First-principles data

Task: estimate the PBEsol (partly with r2SCAN force constants) + T-matrix and Boltzmann transport result for B on Ga's site in zinc-blende GaSb (F-43m) (neutral, 1e20 defects/cm³) (remark: the same calculation in r2SCAN missed its lab check; the host's gap nearly or wholly closes in this functional).
Answer: mean phonon-defect scattering rate from the force-constant change alone (0.5 THz) 0.035 ns⁻¹, mean phonon-defect scattering rate from the force-constant change alone (1 THz) 1.1 ns⁻¹, mean phonon-defect scattering rate from the force-constant change alone (1.5 THz) 22 ns⁻¹, mean phonon-defect scattering rate from the force-constant change alone (2 THz) 54 ns⁻¹ and mean phonon-defect scattering rate from the force-constant change alone (3 THz) 2.9 ns⁻¹

Task: estimate the r2SCAN + Boltzmann transport with a constant relaxation time result for PtTe2 (P-3m1, #164) (r2SCAN structure) (remark: this method missed its lab check on Hall coefficients for a constant mean free path; without dispersion, so weakly bound layers or chains may lie too far apart).
Answer: ordinary weak-field Hall coefficient at 295 K (negative if electron-like) (field along a) -7.34 ×10⁻¹⁰ m³/C, ordinary weak-field Hall coefficient at 295 K (negative if electron-like) (field along c) -7.57 ×10⁻¹⁰ m³/C and ordinary weak-field Hall coefficient at 295 K (negative if electron-like) (averaged over directions) -7.41 ×10⁻¹⁰ m³/C

Task: estimate the r2SCAN on HSE06 geometries result for Mg on Si's site in α-quartz SiO2 (P3221) (charge -1, spin 1/2, about C1 symmetry) (remark: HSE06, which gave the structure, may spread the hole too far).
Answer: net spin on all the Mg atoms -0.01 electrons, net spin on all the O atoms 1.01 electrons and net spin on all the Si atoms -0.01 electrons

Q: What does r2SCAN on r2SCAN+rVV10 geometries give for a free-standing (-111) slab of monoclinic (P21/c) HfO2 with 6 cation layers (bare, doped with 2 Nd for Hf and 1 O vacancy per 44 Å² cell, dopants in the outermost cation layer) (remark: not checked against measurements)?
A: The solution energy (taking up hexagonal Nd2O3 and giving off monoclinic HfO2) is -0.485 eV per Nd and the change on doping in the vacuum-level step (face near the dopants minus far face) is -1.42 eV.

Q: What does r2SCAN+rVV10 give for one Cu atom on free-standing monolayer 1H-WS2 with two neighbouring empty S columns (at the transition state for passing through)?
A: The distance from the sheet's mid-plane is 0.00 Å, the Bader charge of Cu is 0.00 e, the Hirshfeld moment of Cu is 0.09 μB, the net spin moment is 1 μB, the shortest Cu-W distance is 2.27 Å and the shortest Cu-S distance is 2.44 Å.

Task: estimate the rev-vdW-DF2//r2SCAN+rVV10 result for the removal of one surface atom as Cu(g) on bare Cu(110) following oxygen adsorption, 8.4 × 10¹⁴ cm⁻² O added (0.72 nm² cell) (remark: not checked against measurements; a rebuilt layer, which a real surface needn't reach; an upper bound).
Answer: removal energy (at the easiest site found, with any ligands taken from the surface) 3.60 eV

Task: estimate the B3LYP-D4/C-PCM result for the second transition state in the aqueous oxidation of the Si-Si bond of SiH2F-SiH3 (a cluster model of silicon) by H2O2 (3 further explicit waters, etchant at 1 mol/L, multistep oxidation; at this point: 2 Si-O bonds form, Si-Si breaks, O-O breaks and 2 H transfers).
Answer: Si-Si distance (bond to the leaving group) 2.455 Å, magnitude of the imaginary frequency 537 cm-1, Si-O distance (forming bond) 2.940 Å and angle between the forming bond and the bond to the leaving group 101 degrees

Q: What does r2SCAN+rVV10 give for the reaction Si-O + H2O → Si-OH + H-O of one molecule with one Si-O bond in amorphous Na2Si2O5 (at one 1.57 Å bond picked for a low transition state, with the attacked Si bonded to 4 O, and the leaving O to 1 Si and 3 Na at angles of 92°, 100° and 147° to the bond, at the transition state) (remark: a learned potential made the glass; other bonds change too; the attacked bond doesn't fully break)?
A: The Bader charge of the attacked Si is 3.23 e, the Bader charge of the leaving O is -1.53 e, the Bader charge of the molecule's O is -1.37 e and the Bader charge of the transferred H is 0.61 e.

Task: estimate the PBEsol + transition-state theory with r2SCAN vibrations result for Rh2Si (Pnma) (stoichiometric crystal) (remark: the same calculation in r2SCAN missed its lab check on diffusion in compounds; a lower path may exist).
Answer: Arrhenius activation energy at 300 °C of the net-transport (not tracer) diffusivity of Rh (along a) 3.23 eV, log10 of the net-transport (not tracer) diffusivity of Rh in cm²/s at 100 °C (along a) -44.2, log10 of the net-transport (not tracer) diffusivity of Rh in cm²/s at 300 °C (along a) -29.0 and log10 of the net-transport (not tracer) diffusivity of Rh in cm²/s at 400 °C (along a) -24.8

Q: What does transition-state theory on r2SCAN+rVV10 give for the reaction O-H* + O-Hf(OH)3* → (O)2Hf(OH)2* + H2O (condensation; following O-H* + HfCl4 → O-HfCl3* + HCl and then O-HfCl3* + H2O → O-HfCl2(OH)* + HCl and then O-HfCl2(OH)* + H2O → O-HfCl(OH)2* + HCl and then O-HfCl(OH)2* + H2O → O-Hf(OH)3* + HCl; the grafted Hf is bonded to one O and two OH of the surface) on hydroxylated α-Al2O3(0001), with 15.3 bridging OH per nm² (1.37 nm² cell) (remark: not checked against measurements; the products lie above the transition state)?
A: The log10 of the rate constant of crossing the barrier in s⁻¹ (100 °C) is 5.6, the log10 of the rate constant of crossing the barrier in s⁻¹ (200 °C) is 7.1, the log10 of the rate constant of crossing the barrier in s⁻¹ (300 °C) is 8.2 and the log10 of the rate constant of crossing the barrier in s⁻¹ (400 °C) is 8.9.

Task: estimate the hybrid DFT (HSE06) result for O vacancy near the amorphous Al2O3/amorphous InGaZnO4 interface (6.4 Å into the amorphous InGaZnO4 from interface 1, total charge 0, reaction: the O vacancy + H2 → 2 H on its cations) (remark: one path at one site in one model; an end point may not be fully relaxed; not checked against measurements).
Answer: reaction energy (final less initial state) 0.54 eV

Task: estimate the HSE06 ΔSCF on r2SCAN geometries result for an In atom (with a share of the trapped electrons; neighbours O at 2.14, 2.21 and 2.30 Å; nearest metal Zn at 2.83 Å; 2.73 Å from the defect) at interstitial H (charge -1; as a hydroxyl; nearest metals Zn at 2.5 Å, Zn at 2.5 Å, Zn at 2.6 Å, In at 2.7 Å and In at 2.7 Å) in amorphous mixed oxide of indium, gallium and zinc in the atomic proportions 2:1:3 (remark: not checked against measurements; a learned potential made the glass; metals trap two of the electrons, and in HSE06 such forms are almost never as stable as charge +1; includes a lasting rearrangement of the glass; without the cell's charged background, about 0.2 eV higher per unit of positive charge).
Answer: core-level In 3d binding-energy shift (relative to its element's mean in the defect-free film) -0.43 eV